amorphous InGaZnO4 with an amorphous HfO2 overlayer, Si on Ga's site with added H (charge +2; 2.6 Å into the amorphous InGaZnO4 from the interface; nearest its centre are O at 0.9 Å, H at 1.3 Å and Si at 1.3 Å) in a stack by PBEsol on HSE06 geometries (remark: atoms' shifts narrowly missed their lab check; one small model of the interface; includes a wider rearrangement of the stack) → initial-state contribution to the defect-induced Zn 2p binding-energy shift of an atom 3.8 Å from the defect's center -0.23 eV, initial-state contribution to the defect-induced O 1s binding-energy shift of an atom 3.9 Å from the defect's center -0.02 eV, initial-state contribution to the defect-induced O 1s binding-energy shift of an atom 4.0 Å from the defect's center 0.22 eV, initial-state contribution to the defect-induced Hf 4f binding-energy shift of an atom 4.1 Å from the defect's center -0.15 eV, initial-state contribution to the defect-induced Ga 2p binding-energy shift of an atom 4.2 Å from the defect's center 0.22 eV